- Ge₄Te₅ in P3̄m1: r2SCAN+rVV10 cell volume per atom 27.2 Å3/atom
- In2TeO5 in Pnma: r²SCAN bulk modulus K 137 GPa
- Mg5SeS4 in C2/m, Br on S's site: a hydrogen-like model (on r2SCAN's band mass) (remark: a hydrogen-like estimate) deepest defect level from the nearest band edge (HSE06) 0.02 eV, Br donor level below the conduction band minimum (HSE06) 0.02 eV
- ZrTaN in P4/nmm, no spin: r²SCAN cell volume per atom 14.5 Å3/atom